According to DFT (LDA), a 2D sheet of ordered PtS₁.₅Se₀.₅ [C2/m] (1 layer thick) (remark: doubtful) has an electron effective mass of 0.35 m_e.

At the DFT-r2SCAN level, Na₂MnBr₂Cl₂ [Pmm2] (remark: doubtful) shows an electron effective mass of 2.11 m_e.

At the DFT-r2SCAN level, ScAgSnS3 [Cmcm] shows an electron effective mass of 0.41 m_e.

According to DFT-r2SCAN, ZrTi3Ni4In2Sb2 [C2] (remark: doubtful) has an electron effective mass of 0.70 m_e.

At the r2SCAN+D3(BJ) level, Ca5MgS6 [C2/m] (remark: doubtful) shows an electron effective mass of 0.43 m_e.

At the r2SCAN+D3(BJ) level, TaNb2Se6H3 [Cm] (remark: doubtful) shows an electron effective mass of 0.60 m_e.

At the DFT-PBEsol level, monoclinic Y2O3 [C2/m] shows an electron effective mass of 1.05 m_e.

According to DFT (LDA), Sn2OFBr [Cmme] has an electron effective mass of 0.34 m_e.

At the rVV10 level, a 2D sheet of ordered WS₁.₅Te₀.₅ [C2/m] (2-layer-thick film) (remark: doubtful) shows an electron effective mass of 0.47 m_e.

At the DFT-PBEsol level, Hg3Te2S [C2] shows an electron effective mass of 0.59 m_e.

According to HSEsol, PbSbO₂I [P2₁/m] (remark: doubtful) has an electron effective mass of 0.69 m_e.

According to DFT-PBEsol, Pb2CdS3 [Imm2] has an electron effective mass of 0.21 m_e.

At the HSEsol level, Na₆H₂ClF₃ [Cm] shows an electron effective mass of 0.52 m_e.

According to r2SCAN+D3(BJ), a 2D sheet of ordered W₀.₅Mo₀.₅SeTe [Cm] (1 layer thick) has an electron effective mass of 0.46 m_e.

According to DFT-PBEsol, ordered Cd₀.₂₅Mg₀.₇₅S₀.₇₅Se₀.₂₅ [Amm2] has an electron effective mass of 0.20 m_e.

According to WC, Al5PSb3As [Cm] has an electron effective mass of 0.37 m_e.

According to DFT-r2SCAN, ordered MgGeSb₀.₅AsP₀.₅ [C2] has an electron effective mass of 0.13 m_e.

According to DFT-PBEsol, Pb₄CdS₅ [Immm] has an electron effective mass of 0.19 m_e.

According to MVS, ordered Sn₀.₇₅Si₀.₂₅O₂ [P4̄m2] has an electron effective mass of 0.41 m_e.

According to LDA+U, Ba₃Zn₂NiO₆ [C2] has an electron effective mass of 0.54 m_e.

According to MS0, Li₂RaGeTeSe₃ [Cm] has an electron effective mass of 0.42 m_e.

According to MS0, ordered Ba₀.₅Sr₀.₅SnO₂ [Pmm2] (remark: doubtful) has an electron effective mass of 0.80 m_e.

At the N12 level, ordered YGa₂Sc₀.₅Al₀.₅N₄ [Amm2] shows an electron effective mass of 0.25 m_e.

At the DFT-PBEsol level, Fr₂TlAlF₆ [Fm3̄m] shows an electron effective mass of 1.08 m_e.